DFT results

| compound | space group | functional | remark | result | experiment |
|---|---|---|---|---|---|
| Cs4Li2PBi | #38 | DD-RSH-CAM | - | calculated E_gap 1.49 eV | - |
| intermetallic ScCo2 | #227 | DFT-PBEsol | - | crystallographic density Dx 6.952 g/cm^3; mean nearest-neighbour (NN) spacing 2.534 Å; length of lattice vector a 6.776 Å; average nearest-neighbor distance at the 16-coordinate Sc site 2.840 Å | a = 6.921 Å (C15 Cu2Mg type) |
| Zr2SiC | #194 | PET-MAD-S 1.6 (machine-learned potential) | - | volume per atom 16.3 Å³ per atom | - |
| C12F8N4O2 | #12 | HSE06+D3(BJ) | doubtful | directionally averaged hole effective mass (harmonic mean) 7.774 m_0 | - |